## NaLi2Ru6O12 in P-6, (10-10) surface, ending in O over O and Ru and, on the other side, ending in O over O and Li
r²SCAN results
surface energy averaged over both terminations: 1.29 J/m^2
azimuthally averaged mean surface stress (tensile > 0): 0.5 N/m

## Ti2CO in R3m, (0001) surface, ending in O over Ti and, on the other side, ending in Ti over C
r²SCAN results
surface energy averaged over both terminations: 2.26 J/m^2
azimuthally averaged mean surface stress (tensile > 0): -1.8 N/m

## cobalt digermanide(001) surface in Cmce, 2 Ge termination above Ge and, on the other side, Ge termination above 2 Co
r²SCAN results
surface energy averaged over both terminations: 1.54 J/m^2
azimuthally averaged mean surface stress (tensile > 0): 0.1 N/m

## Nb5B6 in Cmmm, (021) surface, ending in half a plane of Nb over B and, on the other side, ending in half a plane of Nb over Nb, Nb, Nb and Nb
r²SCAN results
surface energy averaged over both terminations: 3.80 J/m^2
azimuthally averaged mean surface stress (tensile > 0): 2.5 N/m

## La3ZrSb5 in P63/mcm, (0001) surface, ending in La3Sb3 over ZrSb2 and, on the other side, ending in ZrSb2 over La3Sb3
r2SCAN+rVV10 results
surface energy averaged over both terminations: 1.09 J/m^2
azimuthally averaged mean surface stress (tensile > 0): 0.2 N/m

## CoMnV4O12 in P1, (010) surface, ending in O (out of VO) over V (out of VO) and O and, on the other side, ending in O (out of VO) over V (out of VO) and 2 O
r2SCAN+U results
surface energy averaged over both terminations: 0.38 J/m^2
offset of occupied surface levels above the VB edge: 0.14 eV
azimuthally averaged mean surface stress (tensile > 0): 0.5 N/m

## Ca3Ga3SbSi2O14(11-20) surface in P321, 2 Ca termination above 2 O and, on the other side, Ga termination above 2 O
r²SCAN results
surface energy averaged over both terminations: 1.52 J/m^2
azimuthally averaged mean surface stress (tensile > 0): -0.6 N/m

## Ag2InGaTe2Se2(110) surface in C2, Ag termination above Te and, on the other side, Se termination above Ga
r2SCAN+rVV10 results
surface energy averaged over both terminations: 0.39 J/m^2
azimuthally averaged mean surface stress (tensile > 0): 0.3 N/m

## MnSn(10-11) surface in P6/mmm, 2 Mn termination above Sn and, on the other side, Sn termination above MnSn
r²SCAN results
surface energy averaged over both terminations: 1.06 J/m^2
azimuthally averaged mean surface stress (tensile > 0): 0.6 N/m

## TaNi3Pt4 in I4/mmm, (101) surface, ending in Pt over Ta and, on the other side, ending in Ni over Pt, Ni, Pt and Ni
r²SCAN results
surface energy averaged over both terminations: 2.49 J/m^2
azimuthally averaged mean surface stress (tensile > 0): 1.9 N/m

## Ca3Pd7Si4(001) surface in C2/m, half a plane of Si termination above PdSi and, on the other side, half a plane of Si termination above Pd
r²SCAN results
surface energy averaged over both terminations: 1.18 J/m^2
azimuthally averaged mean surface stress (tensile > 0): 0.1 N/m

## Ca3Ir3Zn(001) surface in Cmcm, CaIr termination above Ca and, on the other side, Ca termination above Ir
r²SCAN results
surface energy averaged over both terminations: 1.34 J/m^2
azimuthally averaged mean surface stress (tensile > 0): 0.5 N/m